First-principles data

With PET-OMat-S (machine-learned potential), we obtain for Fe₂IrOsTa₄ (space group R3̄m, #166) a K0 of 231 GPa.
With PBE, we obtain for KLiS (space group P6₃/mmc, #194) a K0 of 27 GPa.
With PBE, we obtain for AlAuZn (space group F4̄3m, #216) a K0 of 92 GPa.
Calculations on As₅BGa₄ (space group R3m, #160) with GFN1-xTB (tight binding) yield a K0 of 68 GPa.
Calculations on Ge₂N₄Sn (space group R3m, #160) with PET-MAD-S 1.6 (machine-learned potential) yield a K0 of 211 GPa.
Calculations on Mn2ZrPbO6 (space group R3) with MACE-MPA-0 (machine-learned potential) yield a K0 of 118 GPa.
Calculations on tungsten dinitride (space group P6₃/mmc, #194) with AM05 yield a K0 of 379 GPa.
Calculations on Co₃GaMn₃Pb (space group P4mm, #99) with SevenNet-l3i5 (machine-learned potential) yield a K0 of 84 GPa.
Calculations on GeIrPt₃Si₃ (space group Pm, #6) with MACE-MPA-0 (machine-learned potential) yield a K0 of 196 GPa.
Calculations on AlGaP₂ (space group P3m1, #156) with PET-MAD-S 1.6 (machine-learned potential) yield a K0 of 81 GPa.
Calculations on r-BN (space group R3m) with LDA yield a K0 of 143 GPa. Experiment gives it a bulk modulus of 33.4 GPa (rhombohedral, energy-dispersive XRD).
With SevenNet-0 (machine-learned potential), we obtain for sphalerite-type cadmium selenide a K0 of 45 GPa. In experiments on CdSe (P63mc), the bulk modulus is 53 GPa.